| Compound | Space group | Method | Magnetic moment [μB per atom] |
|---|---|---|---|
| MgHg2ZnS4 | Pc | r2SCAN | 0.00 |
| orthorhombic InCd2AgS4 | Pmn21, no. 31 | r2SCAN | 0.00 |
| tetragonal SnGaCuSe4 | I-4, no. 82 | r2SCAN | 0.00 |
| tetragonal InNaTe2 | I-42d, no. 122 | r²SCAN+rVV10 | 0.00 |
| orthorhombic ScZnKS3 | Cmcm, no. 63 | r²SCAN+rVV10 | 0.00 |
| orthorhombic Ba2KGe2Cl | Cmmm, no. 65 | PBEsol | 0.00 |
| PbBiO2I | I4mm | r2SCAN | 0.00 |
| NaTl-type InNa | - | r2SCAN | 0.00 |
| AgS2 | Pnnm | r2SCAN | 0.00 |
| monoclinic RbAsSe2 | Cc, no. 9 | r²SCAN+rVV10 | 0.00 |
| γ-NH4I | - | rev-vdW-DF2 | 0.00 |
| SbOI | P4/nmm | r²SCAN+rVV10 | 0.00 |
| hexagonal CaBa2F6 | P-62m, no. 189 | r2SCAN | 0.00 |
| monoclinic silver tetrafluoroaurate | C2/m, no. 12 | r²SCAN+rVV10 | 0.00 |
| Pb3Sb2Te6 | P2/m | r²SCAN+rVV10 | 0.00 |
| tetragonal chromium monosulfide | P42/mmc, no. 131 | r2SCAN | 0.00 |
| cubic In3Ac4 | I-43d, no. 220 | PBE | 0.00 |
| trigonal ZrPdSe2S2 | P-3m1, no. 164 | r²SCAN+rVV10 | 0.00 |
| Rh2HgSn | Fm-3m | PBEsol | 0.00 |
| Sc3TcAg2 | P4/mmm | r2SCAN | 0.00 |
| Li2Cu2H | R-3m | PBEsol | 0.00 |
| triclinic NaI·2H2O | P-1, no. 2 | r²SCAN+rVV10 | 0.00 |
| Li2GeO3 | Cmc21 | PBE0 | 0.00 |
| AgCu2S2 | P-421m | r2SCAN | 0.00 |